At the GGA-PBE level, bismuth substituting for tellurium (site 2 of 2) in Ba2GeSe2Te2 [P21/m, monoclinic] (1 in 8) shows a total spin magnetic moment of the cell of 1 μ_B and a maximum spin magnetic moment on a single atom of 0.713 μ_B.